[r2SCAN+rVV10] free-standing wz-GaN(0001) (bulk space group P6_3mc, thickness of 7 cation layers), 2×2 cell (35 Å²), OH⁻ on the +P face and H⁺ on the −P face, 3 each, 1 In-for-Ga substitution(s) in the outermost cation layer at the +P surface (remark: this method missed its lab check): In segregation energy from the middle of the slab, negative values favourable = -1.356 eV per In
[one-shot HSE06 on r2SCAN+rVV10 orbitals and geometries] vacuum-separated Hf₀.₅Zr₀.₅O₂ (1̄11) slab containing 6 cation layers and constructed from the monoclinic structure (space group P21/c), alternating Hf and Zr planes, bare slab, 2 In replacing Hf plus 1 O vacancy per 44 Å² in-plane cell, dopants in the topmost cation layer (remark: the same calculation in r2SCAN+rVV10 missed its lab check): In segregation energy from the middle of the slab, negative values favourable = -0.856 eV per In
[r2SCAN on r2SCAN+rVV10 geometries] vacuum-separated ZrO₂ (1̄11) slab containing 6 cation layers and constructed from the monoclinic structure (space group P21/c), 2 substitutional In (surface-layer Zr site) and 1 V_O per 44 Å² supercell, clean slab (remark: the same calculation in r2SCAN+rVV10 missed its lab check): In segregation energy from the middle of the slab, negative values favourable = -0.811 eV per In